The reaction O-H* + GaMe3 → O-GaMe2* + CH4 (GaMe3 = trimethylgallium) at a full inhibitor layer of aniline (bound by aniline + OH* → C6H6N* + H2O; 4.2 per nm²) on a-HfO₂ with a surface OH coverage of 6.7 per nm² (1.19 nm² supercell) was studied in r2SCAN+rVV10 (remark: not checked against measurements; one patch of a glass that a learned potential made), where its E_TS relative to the separated reactants equals 0.71 eV, its E_TS − E_IS, with the adsorbed state as initial state (IS) equals 1.27 eV, its shift of the transition-state energy by the inhibitor, inhibited less uninhibited surface, each at its best site equals 1.36 eV, its energy change of reaction from isolated reactants to adsorbed products equals -1.22 eV and its E(separated products) − E(separated reactants) equals -1.08 eV.
The reaction Ir(acac)3 → IrC5H7O2* + C5H7O2* + C5H7O2* (in which further bonds part too; Ir(acac)3 = tris(acetylacetonato)iridium) on bare TiN(100) (1.78 nm² cell) was studied in optB88-vdW//r2SCAN+rVV10 (remark: r2SCAN+rVV10 missed its lab check on barriers; a structure isn't fully relaxed), where its E_TS relative to the separated reactants equals -3.39 eV.
Within rev-vdW-DF2//r2SCAN+rVV10, the reaction HfCp2Me2 → Hf(C5H5)2Me* + Me* (HfCp2Me2 = bis(cyclopentadienyl)dimethylhafnium) at a full inhibitor layer of aniline (bound by aniline → C6H6N* + ½ H2; 2.7 per nm²), less one molecule per cell, on W (110), bare (1.48 nm² supercell) (remark: not checked against measurements; a lower path may exist) is found to have an E_TS relative to the separated reactants of 0.08 eV and an E_TS − E_IS, with the adsorbed state as initial state (IS) of 1.01 eV.
The reaction SiH3(NSi2H6) → SiH2(NSi2H6)* + H* at a full inhibitor layer of butanethiol (bound by BuSH → C4H9S* + ½ H2; 6.1 per nm²), less one molecule per cell, on Cu (111), bare (1.48 nm² supercell) was studied in optB88-vdW//r2SCAN+rVV10 (remark: not checked against measurements; from a constrained structure, not a true saddle; the top may be a constrained point on the way into the layer), where its E_TS relative to the separated reactants equals 0.65 eV, its E_TS − E_IS, with the adsorbed state as initial state (IS) equals 1.30 eV and its shift of the transition-state energy by the inhibitor, inhibited less uninhibited surface, each at its best site equals 0.87 eV.
Within optB88-vdW//r2SCAN+rVV10, the reaction Hf(NMe2)4 → Hf(NMe2)3* + NMe2* (Hf(NMe2)4 = tetrakis(dimethylamido)hafnium) at a full inhibitor layer of 1-hexene (bound by BuCHCH2 → C6H11* + ½ H2; 4.4 per nm²), less one molecule per cell, on Ru (0001), bare (1.57 nm² supercell) (remark: not checked against measurements; a structure isn't fully relaxed; from a constrained structure, not a true saddle; the inhibitors move aside, over an unknown barrier) is found to have an E_TS relative to the separated reactants of 1.60 eV, an E_TS − E_IS, with the adsorbed state as initial state (IS) of 2.96 eV and a shift of the transition-state energy by the inhibitor, inhibited less uninhibited surface, each at its best site of 4.16 eV.
Within optB88-vdW//r2SCAN+rVV10, the reaction O-[C4H12NSi]* + MoO2Cl2 → O-MoOCl2(O[C4H12NSi])* at a full inhibitor layer of bis(dimethylamino)dimethylsilane (bound by SiMe2(NMe2)2 + H* → SiC4H12N* + C2H7N; 2.0 per nm²) on OH-terminated a-MoO₃ (4.1 OH/nm²) as a model for molybdenum native oxide (1.46 nm² supercell) (remark: not checked against measurements; one patch of a glass that a learned potential made) is found to have an E_TS relative to the separated reactants of 0.77 eV, an E_TS − E_IS, with the adsorbed state as initial state (IS) of 1.52 eV and an energy change of reaction from isolated reactants to adsorbed products of -0.60 eV.
The reaction N-H* + Ni(dmap)2 → N-Ni(dmap)* + Hdmap (Ni(dmap)2 = bis(1-dimethylamino-2-propoxo)nickel) on amorphous Si₃N₄, surface groups: 4.3 NH₂/nm² + 4.3 NH/nm² (2.33 nm² supercell) was studied in r2SCAN+rVV10 (remark: this method missed its lab check on barriers; a structure isn't fully relaxed; its edge-sharing tetrahedra may be unusually reactive; its electronic state is in doubt; one patch of a glass that a learned potential made; the slab has a lower form), where its E_TS relative to the separated reactants equals 0.00 eV.
Within HSE06-D3(BJ)//r2SCAN+rVV10, the reaction [C6H5O]* + MoCl5 → Cl* + [C6H5O]MoCl4 at a full inhibitor layer of phenol (bound by phenol + OH* → C6H5O* + H2O; 4.1 per nm²), less one molecule per cell, on a-SiO₂ with a surface OH coverage of 4.1 per nm² (1.45 nm² supercell) (remark: not checked against measurements; an unconfirmed saddle; one patch of a glass that a learned potential made; the slab has a lower form) is found to have an E_TS relative to the separated reactants of 0.86 eV and an E_TS − E_IS, with the adsorbed state as initial state (IS) of 1.67 eV.
Within optB88-vdW//r2SCAN+rVV10, the reaction MoCl5 → MoCl4* + Cl* at a full inhibitor layer of 1,3-diisopropylimidazol-2-ylidene (bound by IiPr → C9H15N2* + ½ H2; 2.0 per nm²) on Mo (110), bare (1.54 nm² supercell) (remark: not checked against measurements; from a constrained structure, not a true saddle; the reference layer relaxed to a lower form) is found to have an E_TS relative to the separated reactants of -2.14 eV.